formula; system; theory; remark; result
amorphous ternary oxide containing gallium and zinc in a mole ratio of 5 to 1; "Ga atom (with a share of the trapped electrons; neighbours O at 1.83, 1.93 and 1.94 Å; nearest metal Ga at 2.58 Å; 1.51 Å from the defect) at an O vacancy (charge 0; the missing O was bonded to 3 Ga; nearest metals Ga at 1.4 Å, Ga at 1.5 Å, Ga at 2.1 Å, Ga at 3.2 Å and Ga at 3.3 Å)"; HSE06 ΔSCF on r2SCAN geometries; "not checked against measurements; a learned potential made the glass"; Ga 2p core-level binding energy shift relative to the Ga average in the defect-free film -0.52 eV
Al₂O₃ on In₀.₅Ga₀.₅As(001) (As-term.); "Ga atom (bonded to 4 As at 2.47 to 2.59 Å; 2.6 Å into the In0.5Ga0.5As from the interface) in a stack"; r2SCAN ΔSCF on HSE06 geometries; "atoms' shifts narrowly missed their lab check; one small model of the interface; the alloy is an ordered stand-in"; ΔBE(Ga 2p) vs. the In₀.₅Ga₀.₅As interior mean 0.04 eV
Al₂O₃/GaN(0001); "Ga atom (bonded to 4 N at 1.95 to 1.97 Å; 3.7 Å from the defect's centre; 1.6 Å into the GaN from the interface at the N face (000-1) of GaN) at interstitial H (charge +1; 2.3 Å into the GaN from the interface at the N face (000-1) of GaN) in a stack"; HSE06 ΔSCF; "atoms' shifts narrowly missed their lab check; one small model of the interface; the glass has partly ordered"; Ga 2p BE shift (reference: mean line position inside defect-free GaN) 0.62 eV
low-density amorphous InGaZnO₄ (5.53 g/cm³); "Ga atom (with a share of the trapped electrons; neighbours O at 1.96, 1.97 and 1.97 Å; nearest metal Zn at 2.66 Å; 1.22 Å from the defect) at an O vacancy (charge 0; the missing O was bonded to 2 Ga and 2 Zn; nearest metals Ga at 1.2 Å, Zn at 1.8 Å, Zn at 1.9 Å, Ga at 2.6 Å and Ga at 2.9 Å)"; HSE06 ΔSCF on r2SCAN geometries; "not checked against measurements; a learned potential made the glass"; Ga 2p core-level binding energy shift relative to the Ga average in the defect-free film 0.25 eV